{"formula": "intermetallic Ca3Au4In", "sg": "#166", "xc": "r²SCAN", "absorption of a small sphere in water (400 to 700 nm) [μm²/μm³]": 26, "absorption of a small sphere in water (700 to 1350 nm) [μm²/μm³]": 3.9}
{"formula": "Ba6Sn2NS", "sg": "Fm-3m", "xc": "r²SCAN+rVV10", "absorption of a small sphere in water (400 to 700 nm) [μm²/μm³]": 15, "absorption of a small sphere in water (700 to 1350 nm) [μm²/μm³]": 3.5}
{"formula": "intermetallic TaAl5", "sg": "#182", "xc": "r²SCAN", "absorption of a small sphere in water (400 to 700 nm) [μm²/μm³]": 8.3, "absorption of a small sphere in water (700 to 1350 nm) [μm²/μm³]": 3.8}
{"formula": "Mg2Au3Ga", "sg": "P-3m1", "xc": "r²SCAN", "absorption of a small sphere in water (400 to 700 nm) [μm²/μm³]": 8.5, "absorption of a small sphere in water (700 to 1350 nm) [μm²/μm³]": 2.5}